Calculated properties

GGA-PBEsol gives Ag2CdZrTe4 (space group I-42m, #121) a volume per atom of 33 Å³/atom.